Calculated properties

At the rev-vdW-DF2 level, Rh(C2H4)2Cp adsorbed on Rh(111) precovered with 3.8 NH per nm² (1.57 nm² of surface per periodic cell) shows an adsorbate net charge from Bader charge analysis of -0.05 e, a ΔWF on adsorption of -0.38 eV and a highest-frequency harmonic mode of the adsorbate of 3106 cm⁻¹.
At the ωB97X-D3(BJ) level, the gas-phase abstraction Pt(CH3)3Cp + OH → Pt(CH2)(CH3)2Cp + H2O shows a d(C-H) for the reacting bond of reactant 1 of 1.10 Å, a Mayer bond order (MBO) of the reactive C–H bond in the first reactant of 0.94, a Hirshfeld charge q_Pt in reactant 1 of 0.49 e and a C Hirshfeld charge (reaction site, first reactant) of -0.22 e.
At the PBEsol ΔSCF on r²SCAN+rVV10 geometries level, a C atom (in C6H18HfN3; bonded to 3 H and N; one of 6 alike) of the adsorbed product of the step Hf(NMe2)4 → Hf(NMe2)3* + NMe2* on clean (110) surface of InP (adsorbed at an areal density of 0.68/nm²) (remark: not checked against measurements; the product may have lower forms) shows a C 1s core-level shift with respect to C bound to 3 H and N in gas-phase Hf(NMe2)4 of -0.08 eV.
According to HSE06-D3//r²SCAN+rVV10, HCl on 1 ML H-capped Ge(110) (one H atop each top Ge) (0.74 intact molecules per nm²) (remark: not checked against measurements) has a ΔE_ads (negative means binding) of -0.18 eV.